First-principles data

compound	symmetry	system	method	remark	formation energy [eV]
YSc2Zn	P4mm, tetragonal	neutral point defect H_i, 32-atom supercell, elemental reference states	vdW-DF2	doubtful: it includes the strain energy of another functional's geometry	-1.2